Calculated properties

beta-silicon nitride, Ta_Si, net spin 0 μB at charge -1 and 1 μB at charge -2
functional: HSE06
remark: the spin is unsure; such values missed their lab check
relaxation energy (charge -1, from the geometry of charge -2): 0.77 eV
Huang Rhys factor (charge -1, from the geometry of charge -2): 17
effective phonon energy (charge -1, along the -1/-2 configuration coordinate): 36 meV
relaxation energy (charge -2, from the geometry of charge -1): 0.74 eV
Huang Rhys factor (charge -2, from the geometry of charge -1): 16
effective phonon energy (charge -2, along the -1/-2 configuration coordinate): 37 meV

HfO2 (space group Pca21), Ti on Hf's site, net spin 1 μB at charge +1 and 0 μB at charge 0
functional: HSE06
remark: the same atoms are lower as another defect; from an extrapolated curve; such values missed their lab check
relaxation energy (charge +1, from the geometry of charge 0): 1.09 eV
Huang Rhys factor (charge +1, from the geometry of charge 0): 31